crystal, space group, method, net magnetization [μB per atom]
YAl2Si2, P-3m1, r2SCAN, 0.0